Computed values

rev-vdW-DF2 gives the transfer of an acetylacetonate ligand from Ir(acac)(CO)* to the Ir(111) surface, leaving Ir(CO)* (acac: acetylacetonate) (remark: the saddle has no imaginary mode on a rigid slab) a breaking Ir-O bond distance at the TS of 2.97 Å, a q_ads(TS), net Bader charge of -0.29 e and a change in forward activation energy on including zero-point energy of -0.06 eV. rev-vdW-DF2 gives the reaction Ir(acac)(CO)2* → Ir(CO)2* + acac* on Al/Ir-terminated IrAl(110) (acac: acetylacetonate) (remark: DFT didn't follow the whole path) a breaking Ir-O bond distance at the TS of 2.10 Å, a magnitude of the imaginary frequency at the transition state in the rigid-slab approximation of 102 cm-1, a q_ads(TS), net Bader charge of -1.31 e and a change in forward activation energy on including zero-point energy of -0.03 eV.